Simulation summary

| crystal | symmetry | system | method | remark | result |
|---|---|---|---|---|---|
| BaAg5 | P6/mmm | - | DFT (PBE) | - | formation enthalpy -0.18 eV atom⁻¹ |
| Rh<sub>2</sub>CsAs<sub>2</sub> | I4/mmm | - | r2SCAN+rVV10 | - | crystal density 6.92 g/cm^3; cohesive energy per atom 4.43 eV atom⁻¹; DOS(E<sub>F</sub>) 0.28 per eV per atom |
| Cu with 0.1% Zr, 200 nm grains and Σ5(310) boundaries | - | - | PBE activation and segregation energies in a Korhonen-type stress, solute and void model | - | log10 lifetime (h) 6.40 |
| europium(III) fluoride (EuF<sub>3</sub>) | Cmcm | - | r2SCAN, with faces that a learned potential relaxed and DFT didn't | - | formation energy of a 5 nm nanoparticle from MLIP-relaxed slabs (no DFT relaxation) -3.902 eV atom⁻¹ |
| Co<sub>2</sub>FeSi<sub>6</sub> | Immm | - | DFT (r2SCAN) | - | V/N 12.6 Å³/atom |
| HfLaN<sub>2</sub> | R-3m | (10-14)-oriented surface | RPBE | on (10−14), nearest to La and N | DFT-RPBE energy of side-by-side CH<sub>4</sub> dissociation products 0.46 eV |
| GaAs with 10^17.6 beryllium dopant atoms per cubic centimetre, synthesized at 600 °C with the anion share set to 0.5 | - | - | HSE (33% exact exchange) defect energies with PBEsol corrections in mass action | an upper limit | log10 of the compensating charge concentration in cm⁻³ 12 |
| cadmium orthosilicate (Cd<sub>2</sub>SiO<sub>4</sub>) | Fd-3m | - | hybrid DFT (HSE06) | - | calculated energy band gap 2.88 eV |
| ZnInIO6 | P42nm | (110) surface, against: SiC | HSE06, with the vacuum from r2SCAN+rVV10 | - | HSE06 ionisation potential (IP) 9.41 eV; electron affinity (EA) from the HSE06 hybrid functional 6.96 eV |
| Sc<sub>2</sub>CBr<sub>2</sub> | P-3m1 | - | optB86b-vdW | - | formation enthalpy -1.39 eV atom⁻¹ |
| Ir<sub>2</sub>W | Immm | - | DFT (r2SCAN) | - | formation enthalpy -0.24 eV atom⁻¹ |
| Nb<sub>2</sub>CSe<sub>2</sub> | P3m1 | - | r2SCAN+rVV10 | - | crystal density 6.84 g/cm^3; energy relative to competing phases -58 meV/atom; cohesive energy per atom 6.26 eV atom⁻¹; DOS(E<sub>F</sub>) 0.03 per eV per atom |
| GaSb, doped with 10^18.1 cm⁻³ Si, grown at 520 °C with anion share 0.5 | - | - | HSE (33% exact exchange) defect energies in mass action | - | log₁₀ of the hole density in cm⁻³ 18.10; log10 of the compensating charge concentration in cm⁻³ 14.79; log10 of the solubility limit in cm⁻³ 18.70; supersaturation of the dopant -0.185 eV |
| Zn<sub>6</sub>S<sub>5</sub> | I-4m2 | - | DFT (r2SCAN) | - | calculated energy band gap 2.15 eV |
| PtSmSi<sub>3</sub> | I4mm | (100)-oriented surface | learned potential, on a structure that it relaxed and DFT didn't | - | MLIP adsorption energy E<sub>ads</sub> of H at the MLIP-relaxed geometry -0.16 eV; energy of adsorption of CH<sub>3</sub> from a machine-learning force field (MLFF) at the MLFF-relaxed geometry 0.30 eV; MLP-predicted E<sub>ad</sub> of H minus that of CH<sub>3</sub> on the MLP-relaxed structure -0.46 eV |
| PdLi<sub>2</sub>F<sub>4</sub> | P2<sub>1</sub>/c | hydrogen interstitial (H<sub>i</sub>) | r2SCAN+rVV10, against HSE06's band edges | - | H<sub>i</sub> donor level below the CBM 1.45 eV; acceptor ionization energy ΔE<sub>A</sub> from the valence band edge 1.15 eV; deepest defect energy level (above the VBM or below the CBM, whichever is closer) 1.15 eV |
| Cu<sub>9</sub>K<sub>2</sub>S<sub>6</sub> | P1 | - | DFT (r2SCAN) | - | formation enthalpy -0.45 eV atom⁻¹ |
| AcBO<sub>3</sub> | Pm-3m | - | DFT (r2SCAN) | - | V/N 10.2 Å³/atom |
| SiGeO<sub>4</sub> of TON topology incorporating 2 CF<sub>2</sub> bridging units | - | - | PBE-D4 | - | static dielectric constant ε<sub>s</sub> 4.33; binding energy of H<sub>2</sub>O 36.4 kJ mol⁻¹; ρ<sub>calc</sub> 2.63 g/cm^3 |
| lutetium oxyfluoride (LuOF) | R-3m | - | hybrid DFT (HSE06) | - | calculated energy band gap 6.43 eV |
| Ra2BaZrO5 | P4/mmm | - | DFT (r2SCAN) | - | magnetic moment per atom 0.00 Bohr magnetons per atom |
| lucabindiite (KAs<sub>4</sub>O<sub>6</sub>Cl) | - | - | vdW-DF3-opt2 | - | magnetic moment per atom 0.00 Bohr magnetons per atom |
| RhZrP | Pnma | - | DFT (r2SCAN) | - | crystal density 8.15 g/cm^3; energy relative to competing phases -185 meV/atom; cohesive energy per atom 6.23 eV atom⁻¹; DOS(E<sub>F</sub>) 0.08 per eV per atom |
| TaNa<sub>3</sub>I<sub>2</sub>F<sub>6</sub> | P-1 | (101)-oriented surface | r2SCAN+rVV10 | perhaps lowered by a distortion | E<sub>surf</sub> 0.25 J/m2 |